DFT results

Q: What does HSE06 give for a zirconium-on-magnesium substitution (Zr_Mg) in CdMg₃Te₄ in P4̄3m (alloy with ordered site occupancies)?
A: The r_min(Zr–Te), charge state q = +2 is 2.76 Å, the Δr(Zr) from the lattice site, q = +2 is 0.01 Å, the r_min(Zr–Te), charge state q = +1 is 2.83 Å, the Δr(Zr) from the lattice site, q = +1 is 0.01 Å, the r_min(Zr–Te), charge state q = 0 is 2.86 Å and the Δr(Zr) from the lattice site, q = 0 is 0.00 Å.